Simulation summary

Calculations on a neutral Ga vacancy (next to 2 Ga) in Sr3PdGa3 [P-1] (28-atom cell, from the pure elements) with PET-MAD-S 1.6 (machine-learned potential) yield an E_f of 1.37 eV.
With r2SCAN, we obtain for the point defect V_F⁰ (site 3 of 3) in Mg₂AgF₅ [No. 63] (48-atom cell, from the pure elements) an E_f of 5.32 eV.
Calculations on a neutral Li interstitial in Pt4SSe7 [P3m1] (36-atom cell, from the pure elements) with HSE06+D3(BJ) (remark: doubtful: it includes the strain energy of another functional's geometry) yield an E_f of -1.16 eV.
Calculations on the point defect Nb_W⁰ in NbW₂Mo₈ [No. 12] (33-atom cell, from the pure elements) with HSE06 (remark: doubtful: it includes the strain energy of another functional's geometry) yield an E_f of -0.44 eV.
With HSE06, we obtain for a neutral S vacancy (next to 1 Ag and 3 Cr) in Ag2Cr3TaS8 [R-3m] (28-atom cell, from the pure elements) (remark: doubtful: it includes the strain energy of another functional's geometry) an E_f of 2.49 eV.
Calculations on the point defect Va_Hf⁰ (site 2 of 2) in Hf₂ZrVSe₈ [No. 10] (24-atom cell, from the pure elements) with PET-OMat-S (machine-learned potential) (remark: doubtful: it includes the strain energy of another functional's geometry) yield an E_f of 6.77 eV.
With HSE06, we obtain for the point defect V_Y⁰ in Y₂RhGa₆ [No. 147] (27-atom cell, from the pure elements) (remark: doubtful: it includes the strain energy of another functional's geometry) an E_f of 2.93 eV.
Calculations on the point defect V_P⁰ in La₆SiP₂S₃ [No. 12] (36-atom cell, from the pure elements) with r2SCAN yield an E_f of 4.34 eV.